- (1 0 0) KLiZnTe$_{2}$ surface [I$\bar{4}$m2], 4.3 Å film: HSEsol electron affinity χ 2.40 eV
- WMoS$_{2}$Te$_{2}$, Se atom occupying a S lattice site ($\mathrm{Se_{S}}$) (next to 1 Mo and 2 W) in a sheet, 1 in 12: HSE06 (remark: doubtful) electron affinity χ 3.21 eV
- (0 1 0) Bi$_{3}$AsTe$_{3}$ surface [P2$_{1}$/m], 4.3 Å film: HSE06 electron affinity χ 4.26 eV
- (1 1 0) LiMnF$_{4}$ surface [P2$_{1}$/c], 8.5 Å film: WC electron affinity χ 5.15 eV
- (11$\bar{2}$0) Cs$_{4}$RbCuSb$_{2}$ surface [R$\bar{3}$m], 12.7 Å film: HSE12 electron affinity χ 1.43 eV
- MgHg2Te3 [Imm2], (010) surface, 20.6 Å film: PBEsol electron affinity χ 4.60 eV
- (1 0 0) B$_{5}$As$_{3}$Sb$_{2}$ surface [C2], 11.7 Å film: TM electron affinity χ 4.97 eV
- PbZnSeTe [P3m1], 2D sheet, 1 layer: HSEsol (remark: doubtful) electron affinity χ 4.31 eV